| crystal | symmetry | functional | result |
|---|---|---|---|
| triclinic AuNbSn₂ | P1, No. 1 | r2SCAN | formation energy -0.04 eV per atom |
| rhombohedral F₁₃KZr₃ | R3̄m, No. 166 | r2SCAN+rVV10 | volume 13.7 Å³ per atom |
| tetragonal As₄Ga₂SiZn | I4̄, No. 82 | a fit to the RPA's screening (on r2SCAN's bands) | inverse range of the screening 1.21 Å⁻¹ |
| orthorhombic CuPd₂Rb₂S₄ | Fmmm, No. 69 | HSE06 | calculated least direct gap 1.55 eV |